[transition-state theory on rev-vdW-DF2//r2SCAN+rVV10] model of the native oxide film on cobalt, wurtzite CoO(0001) with bridging OH at a surface density of 5.7 nm⁻², H2 adsorbed on a full inhibitor layer of 3-hexyne (bound by hexyne + H* → C6H11*; 2.8 per nm²), 1.40 nm² cell (remark: r2SCAN+rVV10 missed its lab check on layers' densities and losses; this method nearly closes the oxide's gap): decadic logarithm of the molecular desorption rate constant in s⁻¹ at 150 °C = 11.5, decadic logarithm of the molecular desorption rate constant in s⁻¹ at 250 °C = 11.4, decadic logarithm of the molecular desorption rate constant in s⁻¹ at 350 °C = 11.3, decadic logarithm of the molecular desorption rate constant in s⁻¹ at 450 °C = 11.3